[r2SCAN] Al3 Co1 Lu2 (No. 194), (21-30) slab: surface energy γ = 1.59 J/m²
[r2SCAN] Rb1 Se3 Tl1 (No. 14), (110) slab: surface energy γ = 0.09 J/m²
[r2SCAN] Nb48FeSi15 (P1), (010) surface: surface energy γ = 2.53 J/m²
[r2SCAN+rVV10] skutterudite rhodium triarsenide, (100) slab: surface energy γ = 1.32 J/m²